Computed values

When a hexagonal Re(0001)/rhombohedral Cr₂O₃(011̄2) Schottky contact, lattice match 2 is calculated with r²SCAN+rVV10 with HSE06 band edges (remark: this method failed a lab check: a barrier's change between two metals on one substrate), the Schottky barrier Φn is 1.80 eV and the Schottky barrier Φp is 2.74 eV. When a cubic LiZn(111)/tetragonal ZrO₂(101) Schottky contact is calculated with r²SCAN+rVV10 with HSE06 band edges (remark: this method failed a lab check: a barrier's change between two metals on one substrate), the Schottky barrier Φn is 1.25 eV and the Schottky barrier Φp is 4.44 eV.